{"formula": "(Zn, Ti)-codoped w-AlN with Zn on 8.33% and Ti on 8.33% of cation sites", "case": "(0001) film at +2% biaxial strain, one quasi-random Al40Zn4Ti4N48 cell, uniform polarization reversal through the layered hexagonal structure", "xc": "r2SCAN+rVV10", "remark": "not checked against measurements", "transition-state energy for polarization switching, relative to the initial polar state [meV per formula unit]": 221.4, "relative energy of the reversed state (initial state = 0, dopants not redistributed) [meV per formula unit]": 3.1, "P_sp (half the switching charge along c) [μC/cm2]": 120.4}